* cubic ScMg (Pm$\bar{3}$m, No. 221): LDA atomic volume 21.6 Å³/atom